First-principles data

Sc3Pt2Au (P4/mmm), neutral Sc-on-Pt antisite, 24-atom cell | AM05 (remark: doubtful: the average over energy may be far from the value at the Fermi level itself, and can even change the other way) | N(E) within ~0.4 eV of E_F: 0.771 states/eV per atom
ScAg2In (Fm-3m), Zn substituting for Ag, 1 in 16 | r2SCAN | ΔE_sub: -0.03 eV